Calculations on amorphous Zr60Ta23Ge17 oxide with r²SCAN+rVV10 (remark: a learned potential made the glass) yield a harmonic heat capacity (100 K) of 0.163 J/(g K), a harmonic heat capacity (150 K) of 0.250 J/(g K), a harmonic heat capacity (200 K) of 0.317 J/(g K), a harmonic heat capacity (250 K) of 0.368 J/(g K), a harmonic heat capacity (300 K) of 0.405 J/(g K) and a harmonic heat capacity (400 K) of 0.453 J/(g K).
With r²SCAN+rVV10, we obtain for amorphous Al55Hf18La16Ti11 oxide (remark: a learned potential made the glass) a harmonic heat capacity (100 K) of 0.168 J/(g K), a harmonic heat capacity (150 K) of 0.266 J/(g K), a harmonic heat capacity (200 K) of 0.348 J/(g K), a harmonic heat capacity (250 K) of 0.412 J/(g K), a harmonic heat capacity (300 K) of 0.461 J/(g K) and a harmonic heat capacity (400 K) of 0.527 J/(g K).
With r2SCAN, we obtain for amorphous Fe50Ta50 (remark: a learned potential made the glass) a harmonic heat capacity (500 K) of 0.206 J/(g K) and a harmonic heat capacity (600 K) of 0.208 J/(g K).
Calculations on amorphous Hf0.95Al0.05O1.587N0.258 with r²SCAN+rVV10 (remark: a learned potential made the glass) yield a harmonic heat capacity (500 K) of 0.316 J/(g K) and a harmonic heat capacity (600 K) of 0.327 J/(g K).
Calculations on amorphous (SiO2)0.674(SrO)0.221(Al2O3)0.105 with r²SCAN+rVV10 (remark: a learned potential made the glass) yield a harmonic heat capacity (500 K) of 0.815 J/(g K) and a harmonic heat capacity (600 K) of 0.862 J/(g K).
Calculations on amorphous Al75La18Hf7 oxide with r²SCAN+rVV10 (remark: a learned potential made the glass) yield a harmonic heat capacity (500 K) of 0.657 J/(g K) and a harmonic heat capacity (600 K) of 0.687 J/(g K).
With r²SCAN+rVV10, we obtain for amorphous (B2O3)0.52(P2O5)0.22(Al2O3)0.18(Li2O)0.08 (remark: a learned potential made the glass) a harmonic heat capacity (500 K) of 1.12 J/(g K) and a harmonic heat capacity (600 K) of 1.20 J/(g K).
Calculations on amorphous Ta64Ba36 oxide with r²SCAN+rVV10 (remark: a learned potential made the glass) yield a harmonic heat capacity (100 K) of 0.146 J/(g K), a harmonic heat capacity (150 K) of 0.198 J/(g K), a harmonic heat capacity (200 K) of 0.238 J/(g K), a harmonic heat capacity (250 K) of 0.267 J/(g K), a harmonic heat capacity (300 K) of 0.289 J/(g K) and a harmonic heat capacity (400 K) of 0.318 J/(g K).
Calculations on amorphous As28Sb10Te38Se24 with r²SCAN+rVV10 (remark: a learned potential made the glass) yield a harmonic heat capacity (100 K) of 0.192 J/(g K), a harmonic heat capacity (150 K) of 0.219 J/(g K), a harmonic heat capacity (200 K) of 0.230 J/(g K), a harmonic heat capacity (250 K) of 0.236 J/(g K), a harmonic heat capacity (300 K) of 0.240 J/(g K) and a harmonic heat capacity (400 K) of 0.243 J/(g K).
With r²SCAN+rVV10, we obtain for amorphous As34Sb8Te58 (remark: a learned potential made the glass) a harmonic heat capacity (500 K) of 0.226 J/(g K) and a harmonic heat capacity (600 K) of 0.226 J/(g K).
Calculations on amorphous (Al2O3)0.66(La2O3)0.34 with r²SCAN+rVV10 (remark: a learned potential made the glass) yield a harmonic heat capacity (500 K) of 0.606 J/(g K) and a harmonic heat capacity (600 K) of 0.631 J/(g K).
With r²SCAN+rVV10, we obtain for amorphous (TiO2)0.78(Y2O3)0.22 (remark: a learned potential made the glass) a harmonic heat capacity (100 K) of 0.215 J/(g K), a harmonic heat capacity (150 K) of 0.343 J/(g K), a harmonic heat capacity (200 K) of 0.444 J/(g K), a harmonic heat capacity (250 K) of 0.518 J/(g K), a harmonic heat capacity (300 K) of 0.573 J/(g K) and a harmonic heat capacity (400 K) of 0.642 J/(g K).
Calculations on amorphous Si91H9 at 2.364 g/cm³ with r²SCAN+rVV10 (remark: a learned potential made the glass) yield a harmonic heat capacity (500 K) of 0.863 J/(g K) and a harmonic heat capacity (600 K) of 0.889 J/(g K).
With r²SCAN+rVV10, we obtain for amorphous As25Te57Se18 (remark: a learned potential made the glass) a harmonic heat capacity (500 K) of 0.233 J/(g K) and a harmonic heat capacity (600 K) of 0.234 J/(g K).
With r²SCAN+rVV10, we obtain for amorphous Al89La11 oxide (remark: a learned potential made the glass) a harmonic heat capacity (100 K) of 0.204 J/(g K), a harmonic heat capacity (150 K) of 0.346 J/(g K), a harmonic heat capacity (200 K) of 0.471 J/(g K), a harmonic heat capacity (250 K) of 0.574 J/(g K), a harmonic heat capacity (300 K) of 0.654 J/(g K) and a harmonic heat capacity (400 K) of 0.765 J/(g K).
Calculations on amorphous Hf0.89Al0.11O1.803N0.095 with r²SCAN+rVV10 (remark: a learned potential made the glass) yield a harmonic heat capacity (500 K) of 0.333 J/(g K) and a harmonic heat capacity (600 K) of 0.345 J/(g K).